Calculated properties

monoclinic Tl3OCl (space group C2/m)
functional: r²SCAN+rVV10
formation energy: -0.82 eV/atom

tetragonal Ga2At3 (space group I4_1/amd)
functional: vdW-DF-cx
remark: doubtful: it includes the strain energy of another functional's geometry
formation energy: -0.30 eV/atom

monoclinic Li4TiSnN4 (space group C2/m)
functional: RPA@r²SCAN
formation energy: -0.69 eV/atom

MgLaGe2 (space group P4/mmm)
functional: SCAN
formation energy: -0.51 eV/atom

Au2InAg2Sb (space group P-4m2)
functional: vdW-DF-cx
remark: doubtful: it includes the strain energy of another functional's geometry
formation energy: 0.01 eV/atom

orthorhombic Sr2ZnSbBi (space group Cmc2_1)
functional: PET-OMat-S (machine-learned potential)
formation energy: -0.74 eV/atom

CuCdInS3 (space group Cm)
functional: DFT (LDA)
remark: doubtful: it includes the strain energy of another functional's geometry
formation energy: -0.59 eV/atom

trigonal TaTi2N3 (space group P31m)
functional: DFT-HSE06
formation energy: -1.15 eV/atom